Calculated properties

Task: estimate the r²SCAN result for NiLa4Sb2As2 in P63/mmc.
Answer: density 6.43 g/cm^3, energy above the lowest-energy combination of other phases 32 meV per atom, E_coh 4.93 eV atom⁻¹ and Fermi-level density of states 0.20 per eV per atom

Task: estimate the r2SCAN+U result for TiCrSiO5 in C2/c.
Answer: density 3.84 g/cm^3

Task: estimate the r²SCAN result for CaPtSiH in P4/nmm.
Answer: density 6.81 g/cm^3, energy above the lowest-energy combination of other phases 116 meV per atom, E_coh 4.46 eV atom⁻¹ and Fermi-level density of states 0.31 per eV per atom

Task: estimate the r²SCAN result for ZrPaBaRbO6 in P4/nmm.
Answer: density 6.68 g/cm^3, energy above the lowest-energy combination of other phases 47 meV per atom and E_coh 6.62 eV atom⁻¹

Task: estimate the r²SCAN result for Ca3PN in Pm-3m.
Answer: density 2.64 g/cm^3, energy above the lowest-energy combination of other phases 28 meV per atom and E_coh 4.10 eV atom⁻¹

Task: estimate the r2SCAN+U result for MnZnF6 in R-3.
Answer: density 4.16 g/cm^3 and energy above the lowest-energy combination of other phases -90 meV per atom

Task: estimate the r²SCAN result for Sr2PCl in R-3m.
Answer: density 3.34 g/cm^3, energy above the lowest-energy combination of other phases -35 meV per atom and E_coh 4.02 eV atom⁻¹

As measured, TlAlF4 (tetragonal, P4/mmm) has a density of 6.09 g/cm³.
Q: What does r²SCAN give for TlAlF4 in I4/mcm?
A: The density is 6.19 g/cm^3, the energy above the lowest-energy combination of other phases is -22 meV per atom and the E_coh is 4.79 eV atom⁻¹.

Task: estimate the r2SCAN+U result for FeIrO4 in I41md.
Answer: density 8.17 g/cm^3 and Fermi-level density of states 0.16 per eV per atom

Q: What does r2SCAN+rVV10 give for CrMn3RbO8 in P2/m?
A: The density is 3.77 g/cm^3, the energy above the lowest-energy combination of other phases is 49 meV per atom and the E_coh is 5.08 eV atom⁻¹.

Task: estimate the r2SCAN+rVV10 result for NaNbCl6 in C2.
Answer: density 2.55 g/cm^3, energy above the lowest-energy combination of other phases 23 meV per atom and E_coh 3.68 eV atom⁻¹

Q: What does r²SCAN give for Pt5Sc2NpLu2 in Cmcm?
A: The density is 13.52 g/cm^3 and the E_coh is 6.20 eV atom⁻¹.

Q: What does r²SCAN give for MnCuLu2O5 in Pmn21?
A: The density is 7.76 g/cm^3, the energy above the lowest-energy combination of other phases is 48 meV per atom and the E_coh is 6.15 eV atom⁻¹.

Task: estimate the r²SCAN result for NiTlSb2O8 in Immm.
Answer: density 7.31 g/cm^3 and E_coh 4.10 eV atom⁻¹

Q: What does r2SCAN+U give for orthorhombic La2CoO4 in Cmce?
A: The density is 6.83 g/cm^3 and the energy above the lowest-energy combination of other phases is 13 meV per atom.

Q: What does r2SCAN+U give for NiLiSi2O6 in C2/c?
A: The density is 3.67 g/cm^3 and the energy above the lowest-energy combination of other phases is 63 meV per atom.